r2SCAN run on orthorhombic YB3O6 (Ibam) finished: a-axis lattice constant = 6.062 Å, b lattice parameter = 8.327 Å, c = 7.759 Å, calculated density = 3.685 g/cc, average nearest-neighbor distance = 1.475 Å, smallest first-neighbour distance of boron = 1.334 Å
PBE run on rhombohedral SnC (R3m) finished: a-axis lattice constant = 3.595 Å, c = 96.93 Å, calculated density = 6.603 g/cc, average nearest-neighbor distance = 2.201 Å, shortest Sn–X distance (X any atom) = 2.200 Å
PBEsol run on orthorhombic BiLiSeTe (Pmn21), +3% uniaxial strain parallel to [001] finished: a-axis lattice constant = 4.403 Å, b lattice parameter = 11.56 Å, c = 4.299 Å, calculated density = 6.412 g/cc, average nearest-neighbor distance = 2.693 Å, smallest first-neighbour distance of bismuth = 2.771 Å
PBEsol run on hcp Y finished: a-axis lattice constant = 3.598 Å, c = 5.562 Å, calculated density = 4.736 g/cc, average nearest-neighbor distance = 3.471 Å; vs experiment: a = 3.65 Å (hexagonal), density = 4.47 g/cm³ (hcp, 298 K)
PBE run on monoclinic GeSi2N4 (Cc) finished: a-axis lattice constant = 6.578 Å, b lattice parameter = 9.393 Å, c = 5.722 Å, calculated density = 4.239 g/cc, average nearest-neighbor distance = 1.762 Å, β angle of the conventional unit cell = 125.0 degrees
PBE run on orthorhombic HgCdSeTe (Pmm2) finished: a-axis lattice constant = 4.548 Å, b lattice parameter = 4.556 Å, c = 6.407 Å, calculated density = 6.500 g/cc, average nearest-neighbor distance = 2.749 Å, smallest first-neighbour distance of tellurium = 2.838 Å
PBEsol run on orthorhombic AlGaB2N4 (Amm2), -1% uniaxial strain parallel to [100] finished: a-axis lattice constant = 2.777 Å, b lattice parameter = 5.603 Å, c = 8.382 Å, calculated density = 4.440 g/cc, average nearest-neighbor distance = 1.689 Å, smallest first-neighbour distance of gallium = 1.884 Å
PBE+U run on cubic FeTl2LiF6 (Fm-3m) finished: a-axis lattice constant = 8.391 Å; vs experiment: a = 8.329 Å (cubic elpasolite, high-pressure form)
PBE+D3(BJ) run on hexagonal ReMo3S8 (P-6m2), (0001) in-plane biaxial strain of +1.5% finished: a-axis lattice constant = 3.195 Å, c = 23.87 Å, calculated density = 5.748 g/cc, average nearest-neighbor distance = 2.405 Å, smallest first-neighbour distance of rhenium = 2.389 Å, maximum first-shell bond length around rhenium = 2.389 Å
PBE run on trigonal AlScP2 (P3m1) finished: a-axis lattice constant = 4.031 Å, c = 6.677 Å, calculated density = 2.366 g/cc, average nearest-neighbor distance = 2.430 Å, smallest first-neighbour distance of scandium = 2.511 Å, maximum first-shell bond length around scandium = 2.614 Å
PBE run on trigonal MoHf5CN5 (P3m1), pressure: 8 GPa finished: a-axis lattice constant = 3.191 Å, c = 15.40 Å, calculated density = 13.09 g/cc, average nearest-neighbor distance = 2.232 Å
r2SCAN+D3(BJ) run on monoclinic TiZr2HfSe8 (P2/m) finished: a-axis lattice constant = 6.136 Å, b lattice parameter = 3.721 Å, c = 12.88 Å, calculated density = 5.875 g/cc, average nearest-neighbor distance = 2.625 Å, β angle of the conventional unit cell = 90.04 degrees